| Compound | Space group | Case | Method | Remark | Result |
|---|---|---|---|---|---|
| zinc-blende InP | F-43m | S on P's site next to interstitial H, charge 0, atom: In with 3 P at 2.55 Å and 1 S at 2.58 Å, 2.6 Å from the defect | HSE06 ΔSCF on r2SCAN geometries | such values missed their lab check, which had only other elements; one k-point can split like atoms by about 0.3 eV | core-level In 3d binding-energy shift (relative to the perfect crystal) 0.31 eV |
| gas-phase oxidative insertion of Ir(Me-amd)(CO)2 into HI to form IrH(Me-amd)I(CO)2 | - | Me-amd: N,N'-dimethylacetamidinate | PBE0-D3(BJ)//ωB97X-D3(BJ) | the same calculation in ωB97M-V missed its lab check on transition metals' reaction enthalpies; the path may end in a higher isomer of the product | reaction enthalpy at 298 K -113.8 kJ/mol |
| clean Ti(0001) | - | ordered monolayer of the thiol C10H5F17S (R-SH → RS* + ½ H2, R = 1H,1H,2H,2H-perfluorodecyl), molecules packed at 2.69 per nm², 1 to a cell | rev-vdW-DF2 | this kind of calculation missed its lab check; r2SCAN+rVV10's magnetism here may be an artefact; such changes were mostly too negative; without spin, though the layer may be magnetic | change in work function on coating -0.89 eV |
| SiH(GeH3)(OH)-GeH3 + NH4⁺/F⁻ (aqueous Si–Ge cleavage, SiGe cluster model) | - | 3 additional explicit water molecules, 1 M preassociated etchant, associative pathway | ωB97M-V/SMD//B3LYP-D4 | this method missed its lab check; ωB97M-V's barriers for Ge and SiGe are far above those from measured etch rates | gas-phase electronic part of the Gibbs energy barrier at 25 °C -31.9 kJ/mol; continuum solvation part of the Gibbs energy barrier at 25 °C 12.9 kJ/mol; zero-point part of the Gibbs energy barrier at 25 °C 5.2 kJ/mol; thermal enthalpy part of the Gibbs energy barrier at 25 °C 0.8 kJ/mol; entropic (-TΔS) part of the Gibbs energy barrier at 25 °C 53.5 kJ/mol |